DFT results

| crystal | space group | method | result |
|---|---|---|---|
| YNi4Zn2 | I4/mmm | r²SCAN | yttrium electric field gradient (Vzz) -4.70 ×10²¹ V/m²; Y quadrupolar asymmetry parameter ηQ 0.00; nickel electric field gradient (Vzz) 3.35 ×10²¹ V/m²; Ni quadrupolar asymmetry parameter ηQ 0.40; Ni quadrupolar coupling constant CQ (absolute value) 13.1 MHz; highest Ni NQR frequency 6.74 MHz |
| CeAu2Br6 | C2/c, no. 15 | r²SCAN+rVV10 | average volume per atom 31.6 Å^3/atom |